First-principles data

| crystal | space group | method | softest optical mode frequency at q = 0 (negative if unstable) [1/cm] |
|---|---|---|---|
| MgLi2SiSe4 | I-42m | r2SCAN | 75.96 |